Cs₂KCuF₆ double perovskite (ε_biax = -1.6% in the (111) plane) was studied in DFT (r2SCAN) (remark: without LO-TO splitting), where its highest zone-center phonon equals 498 cm⁻¹.
Si₂CSn in Fmm2, #42 (ε_biax = +3.6% in the (001) plane) was studied in DFT (PBEsol), where its volume equals 19.3 Å³ per atom.